* Ir (#225), Sc substituting for Ir at the (111) coherent twin boundary: r2SCAN (remark: not checked against measurements; the reference site may not be converged) ΔE_seg (site adjacent to the fault plane, nearest position, negative = segregation favored) -0.124 eV, E_seg at the most stable site near the fault, negative for binding -0.181 eV
* cubic AlSb, Co(i) center: r²SCAN+rVV10 (remark: a lower state may be missing; this charge state isn't settled) on-site magnetic moment of Co in the +1 charge state, integrated over the PAW sphere 1.84 μB, on-site magnetic moment of Co in the -2 charge state, integrated over the PAW sphere 0.72 μB
* otherwise clean Si(001)-2×1 with one C atom replacing the atom at the nearest equivalent top site not bonded to the site, reaction SiH2Cl* → SiHCl* + H* (decomposition of an adsorbed fragment; the group's H moves to a surface Si atom that is three or more bonds from its site, and its Si atom bonds to a surface C atom that is two bonds from its site) at the two atoms of one dimer (Si-SiH2Cl and Si-Cl), surface cell area 2.36 nm²: HSE06-D3(BJ)//r²SCAN+rVV10 (remark: r2SCAN+rVV10 missed its lab check on barriers; a lower path may exist; its electronic state is in doubt; the reference surface relaxed to a lower form) ΔE‡ 1.59 eV, backward reaction barrier 2.11 eV
* SiGe (F-43m) with a substitutional thallium concentration of 1.5×10²¹ cm⁻³ (6.25% of the germanium sublattice), non-SOC calculation, ordered alloy host at its undoped r2SCAN lattice constants, periodic neutral impurity array: HSE06 on r²SCAN geometries (remark: not checked against measurements) number of free holes per dopant atom 1, calculated band gap Eg of the undoped host 1.091 eV
* monoclinic ZrO2 (#14), S(O) center, 3-fold Zr-coordinated O site, mean distance 2.09 Å, total magnetic moment 0 μB for q = +2 and 1 μB for q = +1: HSE06 (remark: it has rearranged away from the named sites; one charge is never the lowest (negative U); such energies were too low in their lab check) vertical emission energy for radiative capture of an electron by the defect in charge state +2 0.55 eV, vertical photoionization energy for electron emission from charge state +1 4.96 eV
* inward diffusion of N at the Al/Ni-terminated NiAl(110) surface, 1.4 N atoms/nm², from its most stable site up to 2.15 Å deep to that 2.15 to 4.3 Å deep: rev-vdW-DF2 (remark: not checked against measurements) zero-point-exclusive overall barrier height 0.99 eV, zero-point vibrational energy (ZPVE) correction to the barrier height -0.01 eV, attempt frequency at 300 °C 5.7e+12 s⁻¹
* rutile-type TiO2 with 1 Si substituted for Ti per 8 formula units, C2 film in (001) orientation, strained +2% along both in-plane directions: r²SCAN+rVV10 (remark: not checked against measurements) effective coordination number (ECoN) of Si 5.2, Δr_max(Si) from the ideal site 0.19 Å, Δr_max(O) from the ideal site 0.18 Å
* HfO2/SiO2 on Si(001), Si atom (bonded to 4 O at 1.60 to 1.65 Å; 2.5 Å into the amorphous SiO2 from the Si/SiO2 interface at the channel's lower face) in a stack: HSE06 (remark: one small model of the interface) silicon partial atomic charge (IAO scheme, ground state) 1.80 e
* free-standing 1T-HfS2 monolayer with Si at the S site: rev-vdW-DF2 (remark: not checked against measurements) formation energy when neutral (from diamond-structure Si and α-S) 4.91 eV
* gas-phase dissociative ionization e⁻ + MnMe(CO) → MnMe⁺ + CO + 2 e⁻: B2GP-PLYP-D3(BJ)//ωB97X-D3(BJ) (remark: not checked against measurements; spin-contaminated; a structure keeps a stray imaginary mode) 0 K thermochemical threshold energy 7.07 eV
* gas-phase dissociative electron attachment e⁻ + ZnMeCl → ZnMe⁻ + Cl: PBE0-D3(BJ)//ωB97X-D3(BJ) (remark: not checked against measurements) 0 K thermochemical threshold energy 3.87 eV
* amorphous InGaZnO4 of low density (4.75 g/cm³), 24 Ga atoms, defect-free, quenched sample 3: r²SCAN with semicore states (remark: such values missed their lab check; a learned potential made the glass) mean absolute C_Q(⁷¹Ga) (all sites) 17.7 MHz, ⁷¹Ga QCC C_Q (mean magnitude over the 23 atoms with oxygen coordination number 4) 17.8 MHz